{"formula": "Ni3TeO6", "sg": "Ia-3, cubic", "case": "temperature: 300", "xc": "Boltzmann equation in PET-OMat, on a structure that the potential relaxed and DFT didn't", "average phonon thermal conductivity at room temperature from Boltzmann transport with an ML potential [W/(m K)]": 5.40, "lattice thermal conductivity along the most conductive direction at room temperature from the Boltzmann transport equation with a machine-learned potential [W/(m K)]": 5.40, "lattice thermal conductivity along the least conductive direction at room temperature (BTE, machine-learned potential) [W/(m K)]": 5.40, "highest-to-lowest directional ratio of lattice thermal conductivity κl at room temperature obtained by solving the BTE with a machine learning potential (MLP)": 1.00, "Tr(κL)/3 of the isotope-pure crystal at room temperature from the phonon Boltzmann equation with an ML interatomic potential [W/(m K)]": 5.42, "mean relative phonon linewidth at room temperature (BTE, machine-learning potential) [%]": 3.00}
{"formula": "Ba(O2)2", "sg": "C2/c, monoclinic", "xc": "r2SCAN+rVV10", "calculated energy band gap [eV]": 0.00}
{"formula": "Ba2GeAs2", "sg": "P2_1/c, monoclinic", "xc": "r2SCAN+rVV10", "average volume per atom [A^3/atom]": 31.2}
{"formula": "UMoC2", "sg": "Pnma, orthorhombic", "xc": "PBEsol, quasi-harmonic to first order", "average linear thermal expansion coefficient at room temperature (PBEsol) [ppm/°C]": 4.9, "PBEsol mean coefficient of linear thermal expansion (CLTE) between 300 and 1000 K [ppm/°C]": 6.12, "GGA-PBEsol mean Grüneisen coefficient at room temperature": 1.43, "PBEsol thermal pressure coefficient at room temperature [MPa/K]": 3.83, "measured": "linear thermal expansion coefficient 8.6 10⁻⁶/K (neutron diffraction)"}
{"formula": "Mn3(SeO3)4", "sg": "P2_1/c, monoclinic", "xc": "r2SCAN+U+rVV10", "remark": "the magnetic order is undecided", "max. atomic moment [μB]": 4.15, "net magnetization [T]": 0.00, "magnetic energy difference ΔE = E_other − EFM (lowest-energy other order) [meV per magnetic atom]": 0.0}
{"formula": "Y3TeSe3", "sg": "I4_132, cubic", "xc": "r2SCAN, from the optical spectrum", "plasma frequency ωp of the free electrons [eV]": 2.43}
{"formula": "Hg2CdTe3", "sg": "Cc, monoclinic", "case": "(33-1) surface plane", "xc": "r2SCAN+rVV10", "surface energy per unit area [J/m2]": 0.30}
{"formula": "MgCu2", "sg": "Fd-3m", "xc": "DFT-r2SCAN", "line resistivity at 8 nm linewidth and 300 K (square cross-section, r2SCAN with any spin-orbit coupling correction) [μΩ-cm]": 14.8, "τ_Drude (300 K, r2SCAN, SOC-corrected where applicable) [fs]": 17.5, "r2SCAN Ziman electron-phonon resistivity at 77 K, SOC-corrected where applicable [μΩ-cm]": 0.71, "r²SCAN intraband plasma frequency with spin-orbit coupling correction, if any [eV]": 7.74, "phonon-limited TCR at room temperature [% per K]": 0.365, "resistivity anisotropy ρ_max/ρ_min (r2SCAN, with any spin-orbit correction)": 1.00}
{"formula": "TbNiIn2", "sg": "Cmcm, orthorhombic", "case": "(021) surface plane, without spin polarization", "xc": "r2SCAN+rVV10", "surface energy per unit area [J/m2]": 1.37}
{"formula": "hexagonal Fe3Sn", "case": "(21-30) surface plane", "xc": "DFT-r2SCAN", "WF [eV]": 4.27}
{"formula": "Ag2HgSiO4", "sg": "Fmm2, orthorhombic", "xc": "DFT-HSE06", "calculated min. direct gap [eV]": 1.55, "calculated band gap with SOC [eV]": 1.10}
{"formula": "La3AlS6", "sg": "Cmc2_1, orthorhombic", "xc": "DFT-HSE06", "calculated energy band gap [eV]": 3.06}
{"formula": "CdZn3S4", "sg": "I-42m, tetragonal", "case": "temperature: 300", "xc": "DFT-r2SCAN", "maximum directional lattice thermal conductivity at room temperature from the Boltzmann transport equation with r2SCAN [W/(m K)]": 14.24, "average lattice thermal conductivity κL at room temperature without isotope scattering (Boltzmann transport equation, r2SCAN) [W/(m K)]": 14.60, "τ_4ph⁻¹/τ_tot⁻¹ for heat-carrying modes (r2SCAN-BTE, T = 300 K) [%]": 17.4, "r2SCAN BTE mean free path Λ50 at 50% thermal conductivity accumulation at room temperature [nm]": 220.8, "lattice thermal conductivity κa at room temperature from r2SCAN BTE calculations [W/(m K)]": 14.24, "b-axis κl at room temperature obtained by solving the BTE with the r²SCAN functional [W/(m K)]": 14.24}
{"formula": "Ba3Ag3Zn", "sg": "Cmcm, orthorhombic", "xc": "DFT-r2SCAN", "bulk modulus [GPa]": 27}
{"formula": "Li2ZnSiTe4", "sg": "I-42m, tetragonal", "xc": "r2SCAN+rVV10, without spin-orbit coupling, over all directions", "effective mass of electrons [m0]": 0.27}
{"formula": "SrZn2O3", "sg": "Immm, orthorhombic", "xc": "DFT-r2SCAN", "high-frequency dielectric constant": 4.14, "wavenumber of the lowest optical phonon at the Γ point [1/cm]": 96, "ω_max(Γ) with LO–TO splitting [1/cm]": 647, "average frequency of the IR-active modes [1/cm]": 165, "lowest principal static relative permittivity": 13.13}